V3Mn2Al2 (space group R-3m); PBEsol+DMFT; largest lasting magnetic moment of any d shell in the paramagnetic regime: 0.952 Bohr magnetons; maximum equal-time d-shell moment: 2.245 Bohr magnetons